compound  space group  case  method  remark  result
B$_{2}$LuRh$_{2}$  I4/mmm, No. 139  wavelength: 633, thickness: 10  PBEsol, for the best-conducting or the mean polarisation  above a zero of ε1 at 3.12 eV that is too damped to count  energy of the lowest-lying plasmon mode for the most conducting or the mean polarization 17.40 eV
ScPd3Be  Pm-3m  -  DFT (r2SCAN)  -  mass density 8.15 g/cm^3; E$_{compound}$ − E$_{competing}$ phases 219 meV atom⁻¹; atomisation energy per atom 4.58 eV per atom; density of states at the Fermi level 0.80 per eV per atom
Na$_{4}$O$_{12}$SnW$_{3}$  Cc, No. 9  -  r2SCAN+rVV10  -  mass density 5.30 g/cm^3; E$_{compound}$ − E$_{competing}$ phases 78 meV atom⁻¹; atomisation energy per atom 5.57 eV per atom
YbGa3  I4/mmm  -  DFT (r2SCAN)  -  mass density 8.23 g/cm^3; atomisation energy per atom 2.99 eV per atom; density of states at the Fermi level 0.664 per eV per atom
C15 HfZn$_{2}$  -  -  r2SCAN+rVV10  -  net magnetic moment μ 0.34 μB/atom
K3NbO(HF2)F5  C2/c  -  at 0 K, the Pockels tensor  -  maximum clamped Pockels coefficient r^S 0.00 pm/V; max. n³r^S/ε (ε parallel to the field) 0.00 pm/V; clamped n³r along the optimal direction 0.0 pm/V
Ac2CoAlO6  Fm-3m  -  r2SCAN+U  -  bulk modulus B 205 GPa
Mg2PI  R-3m  -  DFT (r2SCAN)  -  electron effective mass in the lightest direction 0.33 m0; maximum directional electron effective mass 7.37 m0; conduction-band density of states effective mass 2.49 m0; vertical energy gap from the conduction band edge to the next band up 0.09 eV; smallest splitting between the lowest and next conduction bands near the conduction band minimum 0.04 eV; hole effective mass in the lightest direction 0.56 m0